Simulation summary

When CH3CNCH3* → CH3N* + CH3C* on Al-terminated NiAl(100) is calculated with rev-vdW-DF2 (remark: this method missed its lab check), the reaction barrier measured from the adsorbed reactant is 0.95 eV.

When the reaction N2H4* → 2 NH2* on Rh(211) precovered with 1.7 hfac per nm² (1.78 nm² cell, hfac: hexafluoroacetylacetonate) is calculated with rev-vdW-DF2 (remark: this method missed its lab check on clean surfaces' barriers; the layer rearranges into a higher form than its reference, and a lower one may exist; the layer has a lower arrangement that the search missed; the search may have missed a lower arrangement of the layer), the reaction barrier measured from the adsorbed reactant is 0.58 eV.

When the reaction Ir(CH2CHCHCH2)(Cp)* → Ir(CH2CHCHCH2)* + (Cp)* on Ir(111) precovered with 1.9 (Cp) per nm² (1.61 nm² cell) is calculated with optB88-vdW//rev-vdW-DF2 (remark: the same calculation in rev-vdW-DF2 missed its lab check on clean surfaces' barriers; the layer has a lower arrangement that the search missed; DFT didn't follow the whole path), the reaction barrier measured from the adsorbed reactant is 1.05 eV.

We ran optB88-vdW//rev-vdW-DF2 on *Mo(CH2CHCHCH2)3 → *Mo(CH2CHCHCH2)2(CH2CHCCH2) + *H on CH2CHCHCH2*-precovered Mo(110), 1.7 CH2CHCHCH2* nm⁻² (1.75 nm² cell) (remark: the same calculation in rev-vdW-DF2 missed its lab check on clean surfaces' barriers) and found that its reaction barrier measured from the adsorbed reactant is 0.74 eV.

When the reaction Cu(P(CH3)3)(Cp)* → Cu(P(CH3)3)* + (Cp)* on Al-terminated θ-CuAl2(001) precovered with 6.0 C2H5 per nm² (1.83 nm² cell) is calculated with optB88-vdW//rev-vdW-DF2 (remark: the same calculation in rev-vdW-DF2 missed its lab check on clean surfaces' barriers; the surface itself rearranges; it may split as it lands; the saddle has no imaginary mode on a rigid slab; the layer rearranges into a higher form than its reference, and a lower one may exist; the search may have missed a lower arrangement of the layer; getting through the layer probably has a higher barrier), the reaction barrier measured from the adsorbed reactant is 2.10 eV.

When the reaction Ru(C2H5)(Cp)* → Ru(Cp)* + C2H5* on Ru(10-11) is calculated with rev-vdW-DF2 (remark: this method missed its lab check; an adsorbate's ring lies on the surface, and has nearly left its metal; the barrier may be too low, as DFT didn't follow the whole path; the barrier may be far too high, as the path may not begin at the reactant's lowest pose), the reaction barrier measured from the adsorbed reactant is 0.57 eV.

When the reaction Ru(acac)3* → Ru(CH3C(O)CHC(CH2)O)(acac)2* + H* on Al/Ru-terminated RuAl(110) (acac: acetylacetonate) is calculated with RPBE//rev-vdW-DF2 (remark: the barrier may be far too high, as the path may not begin at the reactant's lowest pose), the reaction barrier measured from the adsorbed reactant is 0.62 eV and the transition-state energy referenced to the vapour-phase reactant is 0.63 eV.